Ba1 Li2 Sn1 Te4 (I-42m, No. 121) | LDA | atomic volume: 31 Å3/atom
c-BAs | Meep, on r²SCAN+rVV10 with the gap of HSE06 | flat-lens zone efficiency η under 365 nm illumination: 81.3 %
Pb4GeTeS4 (R3m) | r²SCAN+rVV10 | atomic volume: 26 Å3/atom
O4 Y2 Zn1 (Fd-3m, No. 227) | r²SCANh | electronic part of the relative permittivity (εel): 3.70 | lowest optical phonon frequency at Γ: 49 cm-1 | top of the phonon spectrum at Γ with the LO–TO correction applied: 587 cm-1
As3 Pd2 Sr3(041) surface (Cmcm, No. 63) | r2SCAN | workfunction: 2.8 eV
LaWN3 (R3c) | r2SCAN | highest principal lattice thermal conductivity (LTC) at room temperature from an r2SCAN phonon BTE calculation: 7.83 W/(m·K)
Ge2 Mg1 Ni1 O6 (R3, No. 146) | HSE06 | largest atomic magnetic moment: 1.71 μ_B | saturation magnetisation μ_0M_s: 0.00 T | FM stabilisation energy against the most favourable competing order: -2 meV per magnetic atom
Ag1 Al1 Cd1 Te3 (C222, No. 21) | r²SCANh | low-frequency dielectric constant: 10
Nd3 Ni1 Te1 (P21/m, No. 11) | r²SCAN, for the best-conducting or the mean polarisation (remark: above a zero of ε1 at 3.17 eV that is too damped to count) | Epl of the lowest plasmon mode (best-conducting or average polarization): 13.32 eV
tetragonal Mo5Si3 (I4/mcm, No. 140) | r²SCAN+rVV10 | width of the energy window where the principal components of Re ε differ in sign: 0.00 eV | C*ab: 4 | color coordinate L*: 78 | CIE a*: 2 | b* value: -3 | smallest principal value of ħω_p: 3.30 eV
SrAg2GeS4 (I-42m), (101) surface | r2SCAN | specific surface energy: 0.5 J/m^2
CsCl-type MnHg (Pm-3m), (221) surface | r2SCAN | workfunction: 4.2 eV
Ba2 Mn1 Te3 (Pnma, No. 62) | Boltzmann equation in r²SCAN+rVV10 (remark: without scattering by spins) | ratio of κL in the most conductive direction to that in the least conductive at room temperature (Boltzmann transport, r²SCAN): 1.73 | lowest directional κL at room temperature (r2SCAN, phonon BTE): 1.08 W/(m·K) | average lattice thermal conductivity at room temperature (r2SCAN+rVV10): 1.37 W/(m·K)
Ba1 Dy2 S4 (I41/amd, No. 141) | HSE06 | density: 5.04 g/cm³ | energy above the convex hull of competing phases: 102 meV atom⁻¹; vs experiment: Ba1 Dy2 S4 (CaFe2O4 type, Pnma): density 5.48 g/cm³ (X-ray density)
Ag1 As1 S1 (Pnma, No. 62) | Meep, on r²SCAN with the gap of HSE06 | extinction ratio of the wire grid at 248 nm: 33.3 dB | wire-grid transmission for the passed polarisation at 248 nm: 44 %
stillwellite-type NdSiBO5 (P31, No. 144) | r2SCAN | bulk modulus K: 163 GPa
MgCu2-type GdAl2(331) surface | r2SCAN | workfunction: 3.4 eV
Rh1 Sb1 Se1 (P213, No. 198) | r2SCAN | density: 8.36 g/cm³ | energy above the convex hull of competing phases: -126 meV atom⁻¹ | cohesive energy of the solid: 4.14 eV per atom; vs experiment: density 8.56 g/cm³ (pyrite type, 298 K, ordered, X-ray density)
La1 Mo1 O3 (Pnma, No. 62), temperature: 300 | r²SCAN+U | four-phonon contribution to the total scattering rate of heat-carrying phonons at room temperature (BTE, r2SCAN+U): 8.1 % | MFP above which phonons contribute half of κL at room temperature from the Boltzmann transport equation with r²SCAN+U: 40.6 nm
Pr2AgSi3 (Imm2) | r2SCAN | width of the energy window where the principal components of Re ε differ in sign: 0.00 eV | C*ab: 1 | color coordinate L*: 74 | CIE a*: 0.00 | b* value: 1 | smallest principal value of ħω_p: 2.84 eV
GaTiTaO6 (Pna21) | r2SCAN | bulk modulus K: 217 GPa
Al4 As4 Se1 Zn1 (R3m, No. 160) | HSE06, on the structure from r²SCAN+rVV10, of the electrons alone, at long wavelengths | birefringence at the HSE06 level: 0.009 | HSE06 refractive index: 2.781
Ti2ZnN (P63/mmc) | isotropic Eliashberg theory in r²SCAN | isotropic Migdal–Eliashberg critical temperature: 0.8 K
chalcopyrite CdGeP2 | r²SCAN+rVV10 | highest principal lattice thermal conductivity (LTC) at room temperature from an r2SCAN phonon BTE calculation: 14.13 W/(m·K)